Simulation summary

Ir2K2SeTe3 [Cm, #8] / optB88-vdW (remark: doubtful: it includes the strain energy of another functional's geometry) / energy of mixing from KIrTe2 and KIrSe2 in the R-3m structure 13.96 meV/atom
K2Ir2TeSe3 [Cm] / PBEsol0 (remark: doubtful: it includes the strain energy of another functional's geometry) / energy of mixing from KIrTe2 and KIrSe2 in the R-3m structure 18.19 meV/atom